## silicon (111) surface strained by +1% with iodine on two thirds of its sites and OH on the rest
PBEsol results
remark: counted from the hydrogen-terminated face
surface stress change Δτ: -0.552 N/m

## Pt2InSn2 (P63/mmc, No. 194)
r2SCAN results
decomposition energy ΔEd (compound minus competing phases): 28 meV atom⁻¹